DFT results

crystal; case; method; remark; bond dissociation energy D_0 [eV]
gas-phase dissociation PH2(NEtMe) → PH(NEtMe) + H; -; PBE0-D3(BJ)//ωB97X-D3(BJ); not checked against measurements; 2.98
gas-phase dissociation InBr3(SMe2) → InBr3 + Me2S; -; ωB97M-V//ωB97X-D3(BJ); not checked against measurements; 1.09
the gas-phase dissociation SiH3(SiMe3) → SiH3 + SiMe3; -; ωB97M-V//ωB97X-D3(BJ); not checked against measurements; 3.41
gas-phase dissociation ScCl2(OEt) → ScCl2 + OEt; -; r2SCAN-D4//ωB97X-D3(BJ); "not checked against measurements; a structure keeps a stray imaginary mode"; 4.97
gas-phase dissociation WOCl4(SMe2) → WCl4(SMe2) + O; -; B2GP-PLYP-D3(BJ)//ωB97X-D3(BJ); not checked against measurements; 6.02
the gas-phase dissociation BH2(vinyl) → BH2 + C2H3; -; PBE0-D3(BJ)//ωB97X-D3(BJ); not checked against measurements; 4.91
the gas-phase dissociation MoH(CO) → Mo(CO) + H; -; r2SCAN-D4//ωB97X-D3(BJ); not checked against measurements; 2.70
gas-phase dissociation SiF2(OiPr) → SiF(OiPr) + F; -; CCSD(T)//ωB97X-D3(BJ); not checked against measurements; 4.49
SiFBrI → SiFBr + I (gas phase); -; PBE0-D3(BJ)//ωB97X-D3(BJ); not checked against measurements; 1.55
SbO2Br → SbOBr + O (gas phase); -; ωB97M-V//ωB97X-D3(BJ); not checked against measurements; 2.10
gas-phase dissociation ZrEtCl2 → ZrCl2 + C2H5; -; CCSD(T)//ωB97X-D3(BJ); not checked against measurements; 3.03
gas-phase dissociation Au(CNMe) → Au + CNMe; CNMe: methyl isocyanide; ωB97M-V//ωB97X-D3(BJ); not checked against measurements; 0.84
GeFBr3 → GeBr3 + F (gas phase); -; ωB97M-V//ωB97X-D3(BJ); not checked against measurements; 4.92
gas-phase dissociation Al(EtCp) → Al + EtCp; -; ωB97M-V//ωB97X-D3(BJ); not checked against measurements; 4.02
dissociation of gaseous GeCl2(OH) into GeCl2 and OH; -; ωB97M-V//ωB97X-D3(BJ); not checked against measurements; 2.13
the gas-phase dissociation PdCp(OH) → PdCp + OH; -; PBE0-D3(BJ)//ωB97X-D3(BJ); "not checked against measurements; a ground state's spin is unsure; a structure keeps a stray imaginary mode"; 2.70
the gas-phase dissociation NH2OH → NH2 + OH; parent molecule: hydroxylamine; ωB97M-V//ωB97X-D3(BJ); not checked against measurements; 2.68
gas-phase dissociation AlF3(NCMe) → AlF3 + MeCN; NCMe: acetonitrile; B2GP-PLYP-D3(BJ)//ωB97X-D3(BJ); not checked against measurements; 1.36
gas-phase dissociation GaH(OEt) → Ga(OEt) + H; -; r2SCAN-D4//ωB97X-D3(BJ); not checked against measurements; 1.20
gas-phase dissociation GaMe2(NMe3) → GaMe2 + NMe3; -; PBE0-D3(BJ)//ωB97X-D3(BJ); not checked against measurements; 0.71
gas-phase dissociation InCl(NMe2)2 → InCl(NMe2) + NMe2; -; r2SCAN-D4//ωB97X-D3(BJ); not checked against measurements; 1.84
SiFClI2 → SiFClI + I (gas phase); -; PBE0-D3(BJ)//ωB97X-D3(BJ); not checked against measurements; 3.05
gas-phase dissociation MoCl(OEt) → MoCl + OEt; -; ωB97M-V//ωB97X-D3(BJ); "not checked against measurements; a structure keeps a stray imaginary mode"; 3.51
dissociation of gaseous Si(SiH3) into Si and SiH3; -; B2GP-PLYP-D3(BJ)//ωB97X-D3(BJ); not checked against measurements; 2.46
gas-phase dissociation SiF4(NMe3) → SiF3(NMe3) + F; -; B2GP-PLYP-D3(BJ)//ωB97X-D3(BJ); not checked against measurements; 6.73
the gas-phase dissociation SnMe2Br → SnMe2 + Br; -; ωB97M-V//ωB97X-D3(BJ); not checked against measurements; 2.39
TaOCl3 → TaCl3 + O (gas phase); -; ωB97M-V//ωB97X-D3(BJ); "not checked against measurements; a ground state's spin is unsure; spin-contaminated"; 7.91
gas-phase dissociation InPhCl2 → InPhCl + Cl; -; ωB97M-V//ωB97X-D3(BJ); not checked against measurements; 3.99
AsH3 → AsH2 + H (gas phase); -; B2GP-PLYP-D3(BJ)//ωB97X-D3(BJ); not checked against measurements; 3.03
TaO(OH)2 → Ta(OH)2 + O (gas phase); -; PBE0-D3(BJ)//ωB97X-D3(BJ); "not checked against measurements; a ground state's spin is unsure"; 7.81
InHI2 → InHI + I (gas phase); -; CCSD(T)//ωB97X-D3(BJ); not checked against measurements; 2.77
gas-phase dissociation ZnEtF → ZnF + C2H5; -; r2SCAN-D4//ωB97X-D3(BJ); not checked against measurements; 2.79